r²SCAN+D3(BJ) run on trigonal Mo2WS2Se2Te2 (P3m1), (0001) plane strained biaxially by -2% finished: energy relative to the unstrained cell = 12.55 meV/atom, mean in-plane stress, positive in tension = -4.801 GPa
HSE run on monoclinic Zr3PbBa2O9 (C2), (100) plane strained biaxially by +3.6% finished: theoretical band gap = 4.6 eV
HSE06+D3 run on trigonal Ga8Se5S3 (P3m1) finished: volume = 24 Å³ per atom
r²SCAN run on tetragonal CuMo2Al3 (P4/mmm), (001) plane strained biaxially by -2% finished: volume = 14 Å³ per atom
r²SCAN+rVV10 run on monoclinic NbTlOBr4 (C2), (010) plane strained biaxially by +1.6%, remaining dimensions unchanged finished: mean distance to the nearest neighbour = 2.447 Å, shortest distance from Br to its first shell of neighbours = 2.555 Å, longest distance from Br to its first shell of neighbours = 2.568 Å
HSE06+D3(BJ) run on trigonal Sn3TaSSe7 (P3m1), (0001) plane strained biaxially by -0.5% finished: volume = 23 Å³ per atom
PET-OMat-S (machine-learned potential) run on orthorhombic Ni5Co4Fe3 (Pmm2), (001) plane strained biaxially by +1% finished: volume = 11 Å³ per atom
GGA-PBEsol run on tetragonal TiHgK2Se4 (I-42m) (remark: without LO-TO splitting) finished: highest zone-center phonon = 312 cm⁻¹
evGW0@PBEsol run on monoclinic CuLiRbAs (P2_1/m), (001) plane strained biaxially by +2% finished: theoretical smallest direct gap = 1.405 eV
mTASK run on Cd7Se6Te (C2/m) finished: theoretical band gap = 0.0 eV
r²SCAN run on tetragonal Mn4WTi5 (P4/mmm), at 12 GPa finished: lattice constant a = 2.921 Å, lattice constant c = 15.06 Å, density = 8.304 g/cm³, mean distance to the nearest neighbour = 2.522 Å, shortest distance from Ti to its first shell of neighbours = 2.474 Å, longest distance from Ti to its first shell of neighbours = 2.921 Å
GGA-PBEsol run on rhombohedral Cr3N2 (R-3c) finished: bulk modulus = 332 GPa